formula & case & theory & remark & result \\
\hline
bare amorphous HfO2 & tetrakis(dimethylamido)hafnium adsorbed, 1.19 nm² cell & transition-state theory on ωB97M-V//r2SCAN+rVV10 & not checked against measurements; one patch of a glass that a learned potential made; the adsorbed molecule has a nearly broken bond & Arrhenius activation energy of molecular desorption (250 °C) 4.00 eV; log10 of the rate constant of molecular desorption in s⁻¹ (150 °C) -24.4; log10 of the rate constant of molecular desorption in s⁻¹ (250 °C) -15.2; log10 of the rate constant of molecular desorption in s⁻¹ (350 °C) -9.1; log10 of the rate constant of molecular desorption in s⁻¹ (450 °C) -4.6 \\
clean Cu(111) surface & isopropanol adsorbed, surface cell area 0.88 nm² & transition-state theory on rev-vdW-DF2//r2SCAN+rVV10 & this method missed its lab check on desorption & Arrhenius activation energy of molecular desorption (250 °C) 0.43 eV; log10 of the rate constant of molecular desorption in s⁻¹ (150 °C) 11.1; log10 of the rate constant of molecular desorption in s⁻¹ (250 °C) 12.1; log10 of the rate constant of molecular desorption in s⁻¹ (350 °C) 12.7; log10 of the rate constant of molecular desorption in s⁻¹ (450 °C) 13.2 \\
methylated a-SiO₂ slab modeling SiOCH, bearing 2.8 Si-CH₃ groups and 1.4 OH groups per nm² & pinacolborane adsorbed, surface cell area 1.45 nm² & transition-state theory on HSE06-D3(BJ)//r2SCAN+rVV10 & not checked against measurements; one patch of a glass that a learned potential made; the slab may have a lower form & Arrhenius activation energy of molecular desorption (250 °C) 0.71 eV; log10 of the rate constant of molecular desorption in s⁻¹ (150 °C) 8.9; log10 of the rate constant of molecular desorption in s⁻¹ (250 °C) 10.5; log10 of the rate constant of molecular desorption in s⁻¹ (350 °C) 11.6; log10 of the rate constant of molecular desorption in s⁻¹ (450 °C) 12.3 \\
amorphous Al₂O₃ surface with an OH density of 7.2 nm⁻² & dicarbonyl(methylcyclopentadienyl)(nitrosyl)molybdenum adsorbed on a full inhibitor layer of (dimethylamino)trimethylsilane (bound by SiMe3(NMe2) + H* → SiC3H9* + C2H7N; 2.7 per nm²), less one molecule per cell,, surface cell area 1.11 nm² & transition-state theory on HSE06-D3(BJ)//r2SCAN+rVV10 & not checked against measurements; one patch of a glass that a learned potential made; the slab has a lower form; with estimated vibrations & Arrhenius activation energy of molecular desorption (250 °C) 0.87 eV; log10 of the rate constant of molecular desorption in s⁻¹ (150 °C) 9.2; log10 of the rate constant of molecular desorption in s⁻¹ (250 °C) 11.2; log10 of the rate constant of molecular desorption in s⁻¹ (350 °C) 12.6 \\
amorphous Si₃N₄, surface groups: 4.3 NH₂/nm² + 4.3 NH/nm² & RuO4 adsorbed on a full inhibitor layer of butanoic acid (bound by nPrCOOH + NH2* → C4H7O2* + NH3; 4.3 per nm²), less one molecule per cell,, surface cell area 1.16 nm² & transition-state theory on r2SCAN+rVV10 & not checked against measurements; one patch of a glass that a learned potential made; the slab has a lower form; with estimated vibrations & Arrhenius activation energy of molecular desorption (250 °C) 0.39 eV; log10 of the prefactor of molecular desorption in s⁻¹ (250 °C) 15.4; log10 of the rate constant of molecular desorption in s⁻¹ (150 °C) 10.7; log10 of the rate constant of molecular desorption in s⁻¹ (250 °C) 11.6; log10 of the rate constant of molecular desorption in s⁻¹ (350 °C) 12.2 \\
clean Ru(0001) surface & methoxo(methyl)bis(methylcyclopentadienyl)hafnium adsorbed on a full inhibitor layer of acetylacetone (enol) (bound by Hacac → C5H7O2* + ½ H2; 2.5 per nm²), surface cell area 1.57 nm² & transition-state theory on r2SCAN+rVV10 & not checked against measurements; with estimated vibrations & Arrhenius activation energy of molecular desorption (250 °C) 0.89 eV; log10 of the prefactor of molecular desorption in s⁻¹ (250 °C) 18.8; log10 of the rate constant of molecular desorption in s⁻¹ (150 °C) 8.1; log10 of the rate constant of molecular desorption in s⁻¹ (250 °C) 10.1; log10 of the rate constant of molecular desorption in s⁻¹ (350 °C) 11.5 \\
clean W(110) surface & (diisopropylamino)silane adsorbed on a full inhibitor layer of aniline (bound by aniline → C6H6N* + ½ H2; 2.0 per nm²), surface cell area 1.48 nm² & transition-state theory on optB88-vdW//r2SCAN+rVV10 & not checked against measurements; with estimated vibrations & Arrhenius activation energy of molecular desorption (250 °C) 3.09 eV; log10 of the rate constant of molecular desorption in s⁻¹ (150 °C) -18.1; log10 of the rate constant of molecular desorption in s⁻¹ (250 °C) -11.1; log10 of the rate constant of molecular desorption in s⁻¹ (350 °C) -6.3 \\